First-principles data

We ran r2SCAN on a neutral vacancy on the gallium sublattice (13-fold site) in LaRh<sub>2</sub>NiGa<sub>4</sub> (R-3m, rhombohedral) (32-atom cell) and found that its average outward breathing displacement of the defect's nearest neighbours is -0.033 angstrom and its displacement d<sub>max</sub> of the most displaced host atom is 0.106 angstrom.
We ran BEEF-vdW on Mo<sub>6</sub>MnFeAl<sub>4</sub>C<sub>4</sub> (Cm, monoclinic) (remark: doubtful: it includes the strain energy of another functional's geometry) and found that its ΔE<sub>mix</sub> vs. P3m1 Mo<sub>3</sub>MnAl<sub>2</sub>C<sub>2</sub> and P3m1 Mo<sub>3</sub>FeAl<sub>2</sub>C<sub>2</sub> is 0.436 meV/atom.
We ran MACE-MPA-0 (machine-learned potential) on FeZn<sub>2</sub> (I4<sub>1</sub>/amd, tetragonal) and found that its cell volume per atom is 13.3 Å³/atom.
We ran r2SCAN on As substituting for N (next to 5 Ti and 1 Zr) in ZrTi2Nb2N5 (I4mm) (1 in 25) and found that its lattice parameter along the a axis is 3.133 angstrom, its c-axis length is 22.24 angstrom, its average distance from the impurity site to the 6 nearest atoms is 2.459 angstrom and its per-atom volume change ΔV/V<sub>0</sub> is 3.116 %.
We ran rMS-RPBEl on an Ag<sub>2</sub>HgGeS<sub>3</sub>Se(010) slab (Cm, monoclinic) (7.9 Å film) and found that its ionization potential (IP) is 6.06 eV.
We ran r2SCAN on La substituting for Sr in Sr2Pt3Sn (R-3m) (1 in 8) and found that its near-Fermi-level density of states (DOS, window half-width ≈ 0.4 eV) is 0.447 states/eV per atom.
We ran HSE06+D3 on Bi6Se4S2Te3 (Cm) and found that its calculated bandgap is 1.55 eV.
We ran HSE06 on a Ca<sub>3</sub>InN<sub>3</sub>(001) slab (Cmcm, orthorhombic) (12.5 Å film) and found that its nearest-neighbor distance averaged over all atoms is 2.195 angstrom, its geometric slab thickness excluding atomic radii is 10.46 angstrom and its shortest nearest-neighbor distance is 2.082 angstrom.
When the (10-10) surface of RhCo2NiAl4 (R-3m) (3.5 Å film) is calculated with PBEsol+DMFT, the max. long-lived d moment (PM state) is 0.453 Bohr magnetons, the largest unscreened (instantaneous) d-shell local moment is 1.411 Bohr magnetons and the mass enhancement m*/m is 1.626.
When MgHg<sub>2</sub>ZnS<sub>4</sub> (R3m, rhombohedral) is calculated with HSE06, the ΔE<sub>f</sub> is -0.74 eV/atom.
We ran PBEsol on Ta4MoS10 (R3m) and found that its near-Fermi-level density of states (DOS, window half-width ≈ 0.4 eV) is 0.509 states/eV per atom.
We ran PBEsol on a Mg<sub>2</sub>InN(11-20) slab (P6<sub>3</sub>/mmc, hexagonal) (8.0 Å film) (remark: doubtful) and found that its near-Fermi-level density of states (DOS, window half-width ≈ 0.2 eV) is 0.285 states/eV per atom.